DFT results

Q: What does r2SCAN+rVV10 with HSE06 band edges give for Sb2Te3 on GaTe?
A: The band offset CBM(Sb2Te3) − CBM(GaTe) is -0.888 eV.

Q: What does r2SCAN+rVV10 with HSE06 band edges give for BiClTe/ZrS3 bilayer?
A: The band offset CBM(BiClTe) − CBM(ZrS3) is 0.169 eV.

Task: estimate the r2SCAN+rVV10 with HSE06 band edges result for MgBr2/PtSeS bilayer.
Answer: band offset CBM(MgBr2) − CBM(PtSeS) 2.46 eV

Task: estimate the r2SCAN+rVV10 with HSE06 band edges result for WTe2 on PtSSe.
Answer: band offset CBM(WTe2) − CBM(PtSSe) 0.233 eV

Q: What does r2SCAN+rVV10 with HSE06 band edges give for PbI2 on GeSe?
A: The band offset CBM(PbI2) − CBM(GeSe) is -1.08 eV.

Q: What does r2SCAN+rVV10 with HSE06 band edges give for SnSe/GaSe bilayer?
A: The band offset CBM(SnSe) − CBM(GaSe) is 0.188 eV.

Task: estimate the r2SCAN+rVV10 with HSE06 band edges result for InOBr/PtSe2 bilayer.
Answer: band offset CBM(InOBr) − CBM(PtSe2) -0.157 eV

Task: estimate the r2SCAN+rVV10 with HSE06 band edges result for PtTe2/WTeSe bilayer.
Answer: band offset CBM(PtTe2) − CBM(WTeSe) -0.0482 eV

Task: estimate the r2SCAN+rVV10 with HSE06 band edges result for Bi2Te3/SiH bilayer.
Answer: band offset CBM(Bi2Te3) − CBM(SiH) -2.36 eV

Task: estimate the r2SCAN+rVV10 with HSE06 band edges result for ScOBr on PdSe2.
Answer: band offset CBM(ScOBr) − CBM(PdSe2) 0.414 eV

Q: What does r2SCAN+rVV10 with HSE06 band edges give for PtSeS/MoTe2 bilayer?
A: The band offset CBM(PtSeS) − CBM(MoTe2) is -0.698 eV.

Task: estimate the r2SCAN+rVV10 with HSE06 band edges result for MgBr2 on WSTe.
Answer: band offset CBM(MgBr2) − CBM(WSTe) 0.776 eV